According to harmonic transition-state theory on optB88-vdW//rev-vdW-DF2, the reaction Ir(EtCp)* → Ir* + (EtCp)* on Al/Ir-terminated IrAl(110) (remark: the same calculation in rev-vdW-DF2 missed its lab check on barriers; the barrier may be too low, as DFT didn't follow the whole path; a much lower path may exist; DFT didn't follow the whole path) has a log₁₀ of the forward rate constant k_f (s⁻¹) at 200 °C of -10.9, a log₁₀ of the forward rate constant k_f (s⁻¹) at 300 °C of -6.8, a log₁₀ of the forward rate constant k_f (s⁻¹) at 400 °C of -4.0 and a log10 of the reverse rate coefficient in s⁻¹ per surface site at 300 °C, for unit coverages of the reacting species of 2.8.
At the harmonic transition-state theory on optB88-vdW//rev-vdW-DF2 level, Ru(C₂H₅)(CO)₂* dissociation into Ru(C₂H₅)(CO)* and CO* on Ru(101̄1) (remark: the same calculation in rev-vdW-DF2 missed its lab check on barriers) shows a log₁₀ of the forward rate constant k_f (s⁻¹) at 200 °C of 12.2, a log₁₀ of the forward rate constant k_f (s⁻¹) at 300 °C of 12.3, a log₁₀ of the forward rate constant k_f (s⁻¹) at 400 °C of 12.4 and a log10 of the reverse rate coefficient in s⁻¹ per surface site at 300 °C, for unit coverages of the reacting species of 10.3.